Simulation summary

LDA (VWN) run on Pt1 S4 Sn1, 2D sheet finished: computed bandgap = 1.14 eV
HSE06 run on Ge1 O7 Sc2 Si1 (space group Cm), (010)-plane biaxial strain: +2.4%, cell clamped out of plane finished: computed bandgap = 6.08 eV
r²SCAN run on Cl3 Fe1 Rb1 (space group P6_3/mmc), (0001)-plane biaxial strain: +2% (remark: doubtful: the gap is so narrow that the bands may be crossed or inverted) finished: computed bandgap = 0.12 eV
HSE06 run on orthorhombic barium titanate finished: computed bandgap = 3.55 eV [experiment: BaTiO3 (tetragonal, P4mm): band gap 3.3 eV]
PBEsol run on calcite-type nickel carbonate (remark: not the ground state) finished: computed bandgap = 0.83 eV
PBE run on SnC8Si (space group P1) finished: computed bandgap = 0.00 eV
PBE run on Co3 Ge1 Mg2 O6 (space group P3m1) finished: computed bandgap = 0.00 eV
GW (G₀W₀@PBE) run on NaCl-type thallium iodide, (001)-plane biaxial strain: +0.5% finished: computed bandgap = 3.36 eV [experiment: unstrained TlI (Cmcm): band gap 2.79 eV]